Computed values

PET-MAD-S 1.6 (machine-learned potential) predicts that ordered SnS0.5Se0.5 (P21/m) (remark: doubtful: it relaxed to a cell whose proportions differ from the given one's by over 8%) has an energy relative to the Pmn21 ordering of -0.223 meV per atom.
LDA (VWN) predicts that Ge2SSe (Pmc21) (remark: doubtful: it includes the strain energy of another functional's geometry) has an energy relative to the Pmn21 ordering of -0.136 meV per atom.
PBEsol gives ordered Hf0.5Ti0.5O2 (Pmma) (ordering with Pmma symmetry, 0% of pairs unlike) an energy relative to the Pmn21 ordering of -4.339 meV per atom.
optB88-vdW gives ordered WS0.5Se1.5 (P3m1) an energy relative to the Pmn21 ordering of 5.449 meV per atom.